Computed values

Q: What does r²SCAN give for Sc substituting for Cu at the Σ5 (210)[001] symmetric tilt grain boundary in fcc Cu (one Sc atom per 0.14 nm² of boundary, pulled along its normal at 0 K with the lateral lattice held, 30-site bicrystal 3.6 Å across at its narrowest with boundaries 12 Å apart, strain counted from the clean bicrystal's length) (remark: a rearranged structure's, as it gave way in part first, so it may depend much on the loading steps)?
A: The d(Cu–Cu) of the most-stretched pair at the stress maximum is 4.19 Å, the radius of the largest void, to the nearest nucleus, at the highest stress is 2.3 Å and the largest lateral slip between neighbouring atoms at the highest stress is 0.9 Å.

Q: What does r²SCAN give for CuPd in Pm-3m (in tension along [100], other stresses relaxed) (remark: past the first instability in r2SCAN)?
A: The length of the most stretched Cu–Cu bond at 3.1% tensile strain is 3.073 Å, the length of the most stretched Cu–Cu bond at 3.8% tensile strain is 3.092 Å, the length of the most stretched Cu–Cu bond at 4.4% tensile strain is 3.110 Å, the length of the most stretched Cu–Cu bond at 5% tensile strain is 3.129 Å, the length of the most stretched Cu–Cu bond at 5.6% tensile strain is 3.148 Å and the length of the most stretched Cu–Cu bond at 6.2% tensile strain is 3.166 Å.